## a-InGaZnO (In:Ga:Zn = 1:3:6), Ga atom (with a share of the trapped electrons; neighbours O at 1.92, 1.93 and 1.94 Å; nearest metal Zn at 2.41 Å; 3.89 Å from the defect) at an O vacancy holding one H (charge -1; as H on metal; the missing O was bonded to 1 Ga and 3 Zn; nearest metals Ga at 1.8 Å, Zn at 2.0 Å, Zn at 2.0 Å, Zn at 2.6 Å and In at 3.3 Å)
r²SCAN ΔSCF results
remark: not checked against measurements; a learned potential made the glass; it may ionize in a larger cell; metals trap two of the electrons, and in HSE06 such forms are almost never as stable as charge +1; without the cell's charged background, about 0.2 eV higher per unit of positive charge
core-level Ga 2p binding-energy shift (relative to its element's mean in the defect-free film): -0.86 eV